DFT results

- AlPuNa2H8 in P2/m: r²SCAN density of states effective mass for electrons 0.98 m₀, conduction-band effective DOS at 300 K 2.4e+19 cm^-3, gap to the next-higher conduction band in the same spin channel 0.22 eV, mh* 2.5 m₀, hole DOS effective mass 5.5 m₀, Nv at 300 K 3.2e+20 cm^-3